Simulation summary

## WPt<sub>8</sub> (space group No. 139)
WC results
remark: doubtful: it includes the strain energy of another functional's geometry
formation enthalpy: -0.21 eV per atom

## CsLaCdTe3 (space group Cmcm), neutral La vacancy, 36-atom cell, from the pure elements
rSCAN results
remark: doubtful: it includes the strain energy of another functional's geometry
ΔE<sub>f</sub>: 7.25 eV

## CaCuAl (space group No. 139), neutral Al<sub>i</sub> center, 30-atom supercell, elemental reference states
r2SCAN results
ΔE<sub>f</sub>: 0.94 eV

## AuIn<sub>8</sub>Bi<sub>2</sub> (space group No. 12), (100) surface, t<sub>film</sub> = 8.5 Å
PBEsol results
surface energy γ: 0.39 J m-2